Computed values

HSE06@PBE run on argutite (GeO2), biaxially strained by +1% in the (001) plane finished: calculated band gap Eg = 3.21 eV; vs measured: unstrained GeO2 (rutile, P42/mnm): optical gap = 5.35 eV (direct-allowed transition)
GGA-PBE run on CaGeS2 [R-3m] finished: direction-averaged hole mass mh (harmonic mean) = 0.430 mₑ